compound; space group; functional; remark; result
C₂₀H₃₆N₆NiS₂; #2; r2SCAN+rVV10; -; "2p orbital population per N atom (occupied states) 3.7; centroid of the occupied N 2p PDOS (E_VBM = 0) -4.64 eV; 1s orbital population per H atom (occupied states) 0.6; centroid of the occupied H 1s PDOS (E_VBM = 0) -5.23 eV; 3d orbital population per Ni atom (occupied states) 8.6; centroid of the occupied Ni 3d PDOS (E_VBM = 0) -0.90 eV"
Zr₆CrSb₂ (zirconium chromium antimonide); #189; DFT-r2SCAN; metallic, and in good metals electrons carry most of the heat; "Pugh ratio (K/G) 1.84; speed of sound (longitudinal) 5.08 km s⁻¹; transverse sound velocity 2.85 km s⁻¹; average speed of sound 3.17 km s⁻¹; Debye temperature 337 K; minimum phonon thermal conductivity 0.77 W/m-K"
Cu₅Sc₅O₁₃ (copper scandium oxide); #1; DFT-r2SCAN; -; "rigidity modulus 62.7 GPa; Young's modulus 165 GPa; Poisson ratio (ν) 0.32; volumetric mass density 4.69 g cm⁻³; bulk modulus 147 GPa; universal anisotropy index (5G_V/GR + KV/KR − 6) 0.43"
FeCrO₂Cl₂; #25; r2SCAN+U+rVV10 shifted to the HSE06 gap; -; "computed absorption onset energy minus bandgap 0.58 eV; direct-transition absorption onset at α = 10 × 10⁴ cm⁻¹ 3.63 eV; absorption coefficient at 589 nm from direct transitions 0.00 per μm; ideal PCE at 0.5 μm absorber thickness (direct transitions only) 3.7 %"
intermetallic Nb₂FeCo₃; #194; r2SCAN + spin-orbit coupling; -; "orbital contribution to the Nb magnetic moment with spins oriented along the a axis 0.001 μB; orbital contribution to the Fe magnetic moment with spins oriented along the a axis 0.047 μB; orbital contribution to the Co magnetic moment with spins oriented along the a axis 0.081 μB; orbital moment μL of Nb with magnetisation parallel to [120] -0.003 μB; orbital moment μL of Fe with magnetisation parallel to [120] 0.047 μB; orbital moment μL of Co with magnetisation parallel to [120] 0.076 μB"
Pd₂SnS₃ (palladium tin sulfide); #164; DFT-r2SCAN; -; "⟨V_Bader⟩(Pd) 16.6 Å³; ⟨V_Bader⟩(Sn) 20.4 Å³; ⟨V_Bader⟩(S) 20.9 Å³"
intermetallic Y₂TaIr₃; #194; DFT-r2SCAN; -; "ε1 at 633 nm 6.0; imaginary part of the dielectric function at 633 nm 23"
SrFeIrO₆ (strontium iron iridium oxide); #149; r2SCAN+U; -; "elastic stiffness constant C11 194 GPa; elastic stiffness constant C12 91.6 GPa; elastic stiffness constant C13 63.6 GPa; elastic stiffness constant C33 113 GPa; elastic stiffness constant C44 40.2 GPa; elastic stiffness constant C15 -17.8 GPa"